the reaction CHOH* → HCO* + H* on Al-terminated D023-ZrAl3(110) by harmonic transition-state theory on optB88-vdW//rev-vdW-DF2 (remark: the same calculation in rev-vdW-DF2 missed its lab check on barriers) -> log10 of the forward rate constant in s⁻¹ (200 °C) 6.6, log10 of the forward rate constant in s⁻¹ (300 °C) 7.5, log10 of the forward rate constant in s⁻¹ (400 °C) 8.2, log10 of the backward rate constant in s⁻¹ (300 °C, per site at unit coverages) 0.7
amorphous In-Ga-O with In:Ga = 1:2, O atom (bonded to 3 In and 1 Ga; 3.69 Å from the defect) at interstitial H (charge +1; as a hydroxyl; nearest metals Ga at 2.3 Å, In at 2.4 Å, In at 2.6 Å, Ga at 2.7 Å and In at 2.9 Å) by DFT-r2SCAN (remark: such values missed their lab check; a learned potential made the glass) -> quadrupole coupling C_Q of ¹⁷O 1.34 MHz, field-gradient asymmetry η 0.85
tantalum silicide (TaSi2) (space group P6_222, No. 180), Re-for-Si substitution by DFT-r2SCAN (remark: not checked against measurements) -> solution energy (against bulk Re and bulk Si) 2.35 eV
gaseous GaHFCl, name: chlorofluorohydridogallium by binary-encounter-Bethe (BEB) theory on G0W0 levels//ωB97X-D3(BJ) (remark: not checked against measurements) -> total electron-impact ionization cross section at 15 eV 0.624 Å², total electron-impact ionization cross section at 20 eV 2.25 Å², total electron-impact ionization cross section at 30 eV 4.54 Å², total electron-impact ionization cross section at 50 eV 6.66 Å², total electron-impact ionization cross section at 70 eV 7.30 Å², total electron-impact ionization cross section at 100 eV 7.38 Å²
α-cristobalite SiO2(101) with 4.9 single silanols per nm², band of the bend of OH bonded to Si (mixed with the Si-O stretch of OH bonded to Si; motion of the slab's own bonds; the lower in wavenumber of 2 such; 4 modes per cell) at the reacting site after the step O-H* + HfCp2Cl2 → O-Hf(C5H5)2Cl* + HCl, 1.6 nm² cell by DFT-PBEsol (remark: not checked against measurements; the product may have lower forms; rough, from few k-points) -> infrared intensity (per cell, summed over both in-plane directions) 490 km/mol
amorphous silicon oxycarbide with 9% C and no H (modelled as Si42C10O64), reaction Si-C + HBr → Si-Br + H-C of one molecule with one Si-C bond, at one 1.88 Å bond picked for a low transition state, with the attacked Si bonded to 2 O and 2 C, and the leaving C to 4 Si at angles of 87°, 109° and 139° to the bond, in the product by r2SCAN+rVV10 (remark: the glass is a bond-switching model) -> Bader charge of the attacked Si 2.89 e, Bader charge of the leaving C -2.16 e, Bader charge of the molecule's Br -0.61 e, Bader charge of the transferred H 0.02 e
zb-AlN:Li,Ti with Li on 8.33% and Ti on 16.7% of cation sites, fully relaxed, single Al36Ti8Li4N48 SQS by r2SCAN+rVV10 -> volume per cation site 21.56 Å³
(111) face of copper, initially clean, with 9.1 Cl per nm² added, one impact of a neutral 15 eV Ar atom, incident along the normal, aimed at a point 0.1 Å from the highest atom, which is Cl, on a line that passes 0.11 Å from Cl 1.6 Å above the top and 1.10 Å from Cu 0.4 Å below the top, slab at 0 K, depths below the host's highest atom, negative above it by r2SCAN molecular dynamics (remark: one trajectory, not a mean) -> gain in potential energy (at 1.3 fs) -0.01 eV, gain in potential energy (at 8.9 fs) 0.07 eV, gain in potential energy (at 16.7 fs) 1.01 eV, gain in potential energy (at 25.1 fs) 5.73 eV, gain in potential energy (at 29.5 fs) 7.97 eV, gain in potential energy (at 58.3 fs) 5.81 eV
H3O⁺-assisted hydrolysis of Si(OSiH3)F2–OSiH3 (a cluster mimicking SiO2) at the Si–O bond in water, 1 explicit waters beyond the reactants, c(etchant) = 1 mol/L, associative by LC-ωPBE-D3(BJ)/SMD//B3LYP-D4 (remark: this method missed its lab check; in ωB97M-V/SMD it lies below a neighboring minimum, so is no barrier from that side; with so few waters the separated reactants lie too high, so the etchant seems too reactive) -> Gibbs energy of the first transition state relative to the separated reactants (Si-O forms, 25 °C) 89.7 kJ/mol
ZrO2 + 3.12 at.% Sc + 3.12 at.% V (cation basis), orthorhombic Pbca, antipolar, fully relaxed, single Zr30ScVO64 SQS by DFT-r2SCAN (remark: not checked against measurements) -> shortest edge of the pseudocubic cell 5.033 Å, middle edge of the pseudocubic cell 5.090 Å, longest edge of the pseudocubic cell 5.258 Å
reaction HfNI* + H* → HfN* + HI* on Hf/N-terminated HfN(100) by harmonic transition-state theory on rev-vdW-DF2 (remark: this method missed its lab check on barriers; freeing the products takes more than this barrier; the path's real top is probably higher; only an estimate, as no saddle converged; a reactant or product has no intact minimum) -> log10 of the forward rate constant in s⁻¹ (200 °C, per site at unit coverages) -14.5, log10 of the forward rate constant in s⁻¹ (300 °C, per site at unit coverages) -9.8, log10 of the forward rate constant in s⁻¹ (400 °C, per site at unit coverages) -6.5
non-crystalline SiBCN with 8 atom % H (represented by Si28B24N54C8H10), reaction Si-N + CH3OH → Si-OCH3 + H-N of one molecule with one Si-N bond, at one 1.84 Å bond selected for low transition-state and product energies, attacked Si coordinated by 4 N, leaving N by 3 Si, Si–N–Si angles of 108° and 129° to the breaking bond by r2SCAN+rVV10 (remark: not checked against measurements; the glass is a bond-switching model; this glass's gap and easiest reactions may be those of defects) -> energy of the molecule beside the bond before it reacts (relative to the free gas and the empty glass) -1.08 eV
clean m-HfO2(-111), one impact of a neutral 5 eV Cl atom, incidence: normal, impact parameters: 0.80 Å (O, 1.2 Å deep) and 1.59 Å (Hf, 1.2 Å deep), slab temperature: 0 K, depth origin: topmost host atom, positive downward by r2SCAN molecular dynamics (remark: the total energy wasn't well conserved; one trajectory, not a mean) -> kinetic energy of the slab (at 1.3 fs) 0.00 eV, kinetic energy of the slab (at 13.1 fs) 0.01 eV, kinetic energy of the slab (at 24.7 fs) 0.05 eV, kinetic energy of the slab (at 36.2 fs) 0.15 eV, kinetic energy of the slab (at 52.1 fs) 1.08 eV, kinetic energy of the slab (at 59.9 fs) 1.70 eV
p(2×2)-O/Ir(111) (0.25 ML, fcc hollow), Cl atom (bonded to Al, and to Ir of the surface) of intact adsorbed AlMeCl2, adsorbate coverage of 0.98 per nm² by PBEsol ΔSCF on r2SCAN+rVV10 geometries (remark: not checked against measurements; at best metastable, as a reacted form is lower) -> core-level Cl 2p3/2 binding-energy shift (relative to Cl bonded to Al in gaseous AlMeCl2, after adding the adsorbate-free surface's work function) -1.72 eV
a-SiO2 (1 OH per 6 Si, Si36O75H6 supercell), reaction Si-OH + CH3OH → Si-OCH3 + H2O of one molecule with one Si-OH bond, for cleavage of one typical Si–O bond of length 1.61 Å, Si center bound to 4 O, departing O bound to 1 H and 1 Si, Si–O–H angle 122° by PBE0-D3(BJ) on r2SCAN+rVV10 geometries (remark: the same calculation in r2SCAN+rVV10 missed its lab check on reaction energies; the glass is a bond-switching model) -> reaction energy (from the free gas and the empty glass, with the by-product removed to the gas, negative if favourable) 0.07 eV
Re (space group P6_3/mmc, No. 194), Ge diffusing by the vacancy mechanism, replacing rhenium, with a rhenium-site vacancy as its partner by PBEsol on r2SCAN geometries (remark: not checked against measurements) -> migration barrier (in all three dimensions) 1.79 eV, top of the highest hop in which the guest moves (above the lowest guest-vacancy pair) 0.83 eV, solute-vacancy binding energy (positive if they attract) 0.41 eV
hydrogenated amorphous silicon carbide (a-SiC:H, 42 at.% H, Si40C44H60 cell), reaction Si-H + CH3OH → Si-OCH3 + H2 of one molecule with one Si-H bond, at one 1.48 Å bond picked as typical, with the attacked Si bonded to 1 H and 3 C, and the leaving H to 1 Si, before the molecule comes by r2SCAN+rVV10 (remark: the glass is a bond-switching model) -> Bader charge of the attacked Si 2.71 e, Bader charge of the leaving H -0.67 e
ordered PbZr0.5Ti0.5O3 (space group R3m, No. 160), Re-for-Zr substitution, each chemical potential set to the energy per atom of the pure element by r2SCAN with HSE06 band edges (remark: not checked against measurements) -> formation energy with Fermi level in mid gap 6.08 eV, most stable charge with Fermi level in mid gap 2 e
HfZrO4 (space group Pc), W on Hf's site next to a vacancy of Hf, polar orthorhombic phase, Hf and Zr in alternate (001) planes, charge -3, spin 1/2, about C1 symmetry, nucleus: Zr with 7 O at 1.94 to 2.46 Å, 3.87 Å from the atom with the most spin by PBEsol on HSE06 geometries (remark: hardly checked against measurements for such a metal; the isotropic part is numerically unsure by about 3 MHz; the isotropic part lacks core polarization) -> isotropic ⁹¹Zr hyperfine coupling a -6.71 MHz
AlN(10-10), with one OH on each top Al and one H on each top N, etch step *Al + *NH + HCl(g) + H2O(g) → *Al-Cl + *NH-H + H2O(g) (HCl splitting its H-Cl bond over Al and NH, with H2O as the proton's relay), 0.93 nm² cell by r2SCAN+rVV10 (remark: the surface is metastable, as it has a lower form) -> change in the cell's outward dipole (after the step, with any gaseous product gone, from the surface before the step) -0.20 e Å
Si(100)-(2×1) with the dangling bond of every dimer atom saturated by one H, C atom (in C7H9Mn; bonded to 3 C and Mn) of the adsorbed product of the step Si-H* + Mn(EtCp)2 → Si-Mn(EtCp)* + EtCpH, adsorbate coverage of 0.85 per nm² by r2SCAN+rVV10 (remark: the product may have lower forms) -> shortest bond length C-C 1.42 Å, longest bond length C-C 1.50 Å, bond length C-Mn 2.35 Å, height above the adsorbate-free surface's top heavy atom 4.0 Å
zb-AlN:Mg,Zr with Mg on 12.5% and Zr on 12.5% of cation sites, fully relaxed, single Al36Mg6Zr6N48 SQS by r2SCAN+rVV10 (remark: not checked against measurements) -> energy relative to the wurtzite phase 38.1 meV per formula unit
α-AlF3(01-12) at its sixfold site, reaction Al(NMe3)* + 3 F* → Al vacancy + AlF3(NMe3)(g) at a top Al atom (originally bonded to 6 F), 1.92 nm² cell by RPBE//r2SCAN+rVV10 (remark: not checked against measurements; a state may be metastable) -> desorption energy of the etch product 2.17 eV
clean, dimer-reconstructed Si0.5Ge0.5(100) with buckled dimers in a p(2×2) cell, etch step PF3(g) → F (on 1 Si) + PF2 (on 1 Ge) (PF3 breaking its P-F bond), lateral cell size: 1.22 nm² by r2SCAN+rVV10 (remark: one random arrangement of the alloy) -> F-P distance at the transition state (a bond that the reaction breaks) 1.71 Å
bare C54-TiSi2(001), surface Ti atom (bonded to 7 Si, and to O and C of the adsorbate; level with the adsorbate-free surface's top heavy atom) beside reacted Mo(CO)6 (split into C6MoO5 (on Si and Ti) and O (on Si and Ti)), coverage 0.64 per nm² by r2SCAN+rVV10 (remark: the thin slab distorts; the surface is metastable, as it has a lower form; other products may be lower) -> shortest bond length Ti-Si 2.57 Å, longest bond length Ti-Si 2.96 Å, bond length Ti-O (to the adsorbate) 2.26 Å, bond length Ti-C (to the adsorbate) 2.51 Å
amorphous In-Zn-O with In:Zn = 5:1, O atom (bonded to 4 In; 2.87 Å from the defect) at an O vacancy (charge 0; the missing O was bonded to 3 In; nearest metals In at 1.5 Å, In at 1.9 Å, In at 2.7 Å, In at 2.8 Å and Zn at 2.9 Å) by DFT-r2SCAN (remark: such values missed their lab check; a learned potential made the glass) -> quadrupole coupling C_Q of ¹⁷O 2.32 MHz, field-gradient asymmetry η 0.68
amorphous Ga-Zn-O with Ga:Zn = 2:1, O atom (bonded to 1 Ga and 3 Zn; 3.10 Å from the defect) at an O vacancy holding two H (charge +2; as one H on metal and a hydroxyl; the missing O was bonded to 2 Ga and 1 Zn; nearest metals Ga at 1.8 Å, Ga at 1.9 Å, Zn at 3.2 Å, Ga at 3.4 Å and Ga at 3.5 Å) by HSE06 on r2SCAN geometries (remark: such values missed their lab check; a learned potential made the glass) -> quadrupole coupling C_Q of ¹⁷O 3.57 MHz
the reaction Si2H6* → SiH3SiH2* + H* on Ni/Si-terminated NiSi(111) precovered with 1.9 (Cp) per nm², 1.54 nm² cell by harmonic transition-state theory on rev-vdW-DF2 (remark: this method missed its lab check on clean surfaces' barriers; getting through the layer probably has a higher barrier) -> log10 of the forward rate constant in s⁻¹ (200 °C) 10.3, log10 of the forward rate constant in s⁻¹ (300 °C) 10.5, log10 of the forward rate constant in s⁻¹ (400 °C) 10.5, log10 of the backward rate constant in s⁻¹ (300 °C, per site at unit coverages) 0.5, log10 of the reaction probability per collision from the gas (300 °C, if the layer doesn't block it) -0.7
wurtzite GaN (space group P63mc), Mn on Ga's site next to Sc on Ga's site, charge +1, spin 3/2, about Cs symmetry, nucleus: Ga with 4 N at 1.93 to 2.01 Å, 3.15 Å from the atom with the most spin, mean of 2 alike by DD-PBE0 on HSE06 geometries (remark: the isotropic part lacks core polarization) -> isotropic ⁶⁹Ga hyperfine coupling a 20.6 MHz, axial ⁶⁹Ga hyperfine coupling b (A∥ = a + 2b) 1.32 MHz
amorphous indium gallium zinc oxide with an atomic ratio of In:Ga:Zn = 1:3:6, O atom (bonded to 2 In and 2 Zn; 3.69 Å from the defect) at interstitial H (charge -1; as H on metal; nearest metals Zn at 1.6 Å, Zn at 1.7 Å, Zn at 2.9 Å, Zn at 3.1 Å and Zn at 3.2 Å) by HSE06 on r2SCAN geometries (remark: such values missed their lab check; a learned potential made the glass; usually not the lowest form at this charge; includes a lasting rearrangement of the glass) -> quadrupole coupling C_Q of ¹⁷O -1.93 MHz
amorphous indium gallium zinc oxide with an atomic ratio of In:Ga:Zn = 10:1:1, O atom (bonded to 2 In and 1 Ga at 1.87 to 2.51 Å), quenched structure 6, no defects by r2SCAN with semicore states (remark: such values missed their lab check; a learned potential made the glass) -> quadrupole coupling C_Q of ¹⁷O 4.17 MHz
hydroxylated alpha-Al2O3 (0001) carrying 15.3 × 10¹⁴ bridging OH/cm², band of the Al-O stretch of OH bonded to two Al and Hf (one mode per cell) at the reacting site before the step O-H* + O-Hf(OH)3* → (O)2Hf(OH)2* + H2O (earlier: HfCl4 binds at O-H and loses Cl as HCl, then H2O replaces the grafted group's Cl with OH, releasing HCl (three times)), slab model with a cell area of 1.4 nm² by r2SCAN+rVV10 (remark: less sure, as it couples to atoms that were held) -> share of the named motion in the band 67 %